First-principles data

[r²SCAN+rVV10] Fm-3m YSb(100) on I4/mmm TiAl3(001): W_sep = 1.84 J/m^2, d_min (film–substrate) = 2.73 angstrom, contact potential difference Φ(YSb) − Φ(TiAl₃) = -0.26 eV
[r²SCAN+rVV10] cubic Co₂MnSi (110) on cubic ZnSe (110): d_min (film–substrate) = 2.37 angstrom, interface dipole potential step ΔV = 0.79 eV
[r²SCAN+rVV10] tetragonal Ti₅Se₄ (100) on cubic PbS (110) (remark: this method failed a lab check: work of separation): W_sep = 0.53 J/m^2
[r²SCAN with HSE06 band edges] Ni₂In in contact with diamond (111) (remark: this method failed its lab check): φBn = 3.99 eV, φBp = 1.31 eV
[r²SCAN+rVV10 with HSE06 band edges] tetragonal CuInS₂ (110) with a fcc Pt (110) overlayer (remark: this method failed a lab check: a barrier's change between two metals on one substrate): φBn = 0.12 eV, φBp = 1.07 eV
[r²SCAN with HSE06 band edges] PdAs₂ in contact with diamond (001) (remark: this method failed its lab check): φBn = 4.18 eV, φBp = 1.12 eV
[r²SCAN+rVV10 with HSE06 band edges] film of monoclinic Al₂O₃ (100) on tetragonal MnO₂ (100): valence-band offset (Al₂O₃ minus MnO₂) = -0.36 eV, conduction-band offset (Al₂O₃ minus MnO₂) = 4.51 eV
[HSE06 + spin-orbit coupling] interface of Hg₀.₆₂₅Zn₀.₃₇₅Te with Hg₀.₆₈₇₅Mg₀.₃₁₂₅Te on CdTe(001): conduction-band offset (Hg₀.₆₈₇₅Mg₀.₃₁₂₅Te minus Hg₀.₆₂₅Zn₀.₃₇₅Te) = 0.045 eV, valence-band offset (Hg₀.₆₂₅Zn₀.₃₇₅Te minus Hg₀.₆₈₇₅Mg₀.₃₁₂₅Te) = 0.192 eV, computed bandgap of Hg₀.₆₂₅Zn₀.₃₇₅Te = 0.287 eV, computed bandgap of Hg₀.₆₈₇₅Mg₀.₃₁₂₅Te = 0.524 eV